DFT results

[r2SCAN meta-GGA] Sc5MnRh6 (No. 71): 3d-projected electron count per Sc site in the occupied bands = 1.8, barycentre of the filled part of the Sc 3d band referenced to the Fermi energy = -2.68 eV, 3d-projected electron count per Mn site in the occupied bands = 5.4, barycentre of the filled part of the Mn 3d band referenced to the Fermi energy = -3.12 eV, 4d-projected electron count per Rh site in the occupied bands = 8.4, barycentre of the filled part of the Rh 4d band referenced to the Fermi energy = -2.78 eV
[r2SCAN meta-GGA] CuInHfS3 (No. 11): 3d-projected electron count per Cu site in the occupied bands = 9.7, occupied Cu 3d band centre relative to the VBM = -2.45 eV, 5s-projected electron count per In site in the occupied bands = 1.9, occupied In 5s band centre relative to the VBM = -3.25 eV, 5p-projected electron count per In site in the occupied bands = 0.9, 5d-projected electron count per Hf site in the occupied bands = 2.7
[r2SCAN meta-GGA] La3IrPt2Zn3 (P-62m): 5d-projected electron count per La site in the occupied bands = 2.4, barycentre of the filled part of the La 5d band referenced to the Fermi energy = -2.78 eV, 4f-projected electron count per La site in the occupied bands = 0.2, barycentre of the filled part of the La 4f band referenced to the Fermi energy = -2.31 eV, 5d-projected electron count per Ir site in the occupied bands = 8.4, barycentre of the filled part of the Ir 5d band referenced to the Fermi energy = -2.36 eV
[r2SCAN meta-GGA] NaBi2SbO6 (No. 146): 5p-projected electron count per Sb site in the occupied bands = 1.0, occupied Sb 5p band centre relative to the VBM = -4.55 eV, 2p-projected electron count per O site in the occupied bands = 5.0, occupied O 2p band centre relative to the VBM = -2.42 eV
[r²SCAN+U] Ce3O4Br (No. 63): 4p-projected electron count per Br site in the occupied bands = 5.4, occupied Br 4p band centre relative to the VBM = -4.84 eV
[r²SCAN+rVV10] KGaBr4 (No. 161): 3p-projected electron count per K site in the occupied bands = 6.0, occupied K 3p band centre relative to the VBM = -11.80 eV, 4s-projected electron count per Ga site in the occupied bands = 0.9, occupied Ga 4s band centre relative to the VBM = -6.77 eV, 4p-projected electron count per Ga site in the occupied bands = 1.6, 4p-projected electron count per Br site in the occupied bands = 5.4
[r2SCAN meta-GGA] Heusler YbAu2In: 5s-projected electron count per In site in the occupied bands = 1.1, barycentre of the filled part of the In 5s band referenced to the Fermi energy = -5.75 eV, 5p-projected electron count per In site in the occupied bands = 2.2, barycentre of the filled part of the In 5p band referenced to the Fermi energy = -3.20 eV
[r²SCAN+U] BaPuCl5 (No. 15): 5p-projected electron count per Ba site in the occupied bands = 6.0, occupied Ba 5p band centre relative to the VBM = -12.19 eV, 6d-projected electron count per Pu site in the occupied bands = 1.7, 5f-projected electron count per Pu site in the occupied bands = 5.2, occupied Pu 5f band centre relative to the VBM = -0.61 eV, 3p-projected electron count per Cl site in the occupied bands = 5.5
[r²SCAN+rVV10] As10Te3 (R-3m): 5p-projected electron count per Te site in the occupied bands = 4.0, barycentre of the filled part of the Te 5p band referenced to the Fermi energy = -3.50 eV
[r2SCAN meta-GGA] monazite-type AmPO4: 2p-projected electron count per O site in the occupied bands = 4.9, occupied O 2p band centre relative to the VBM = -4.43 eV
[r²SCAN+U] Mg30CoAlO32 (P4/mmm): 3d-projected electron count per Co site in the occupied bands = 7.9, occupied Co 3d band centre relative to the VBM = -0.74 eV, 3p-projected electron count per Al site in the occupied bands = 0.7, occupied Al 3p band centre relative to the VBM = -7.20 eV, 2p-projected electron count per O site in the occupied bands = 5.5, occupied O 2p band centre relative to the VBM = -5.34 eV
[r2SCAN meta-GGA] Ba6AgZn2 (Immm): 5p-projected electron count per Ba site in the occupied bands = 6.0, barycentre of the filled part of the Ba 5p band referenced to the Fermi energy = -14.53 eV, 4d-projected electron count per Ag site in the occupied bands = 9.9, barycentre of the filled part of the Ag 4d band referenced to the Fermi energy = -4.57 eV, 3d-projected electron count per Zn site in the occupied bands = 10, barycentre of the filled part of the Zn 3d band referenced to the Fermi energy = -7.29 eV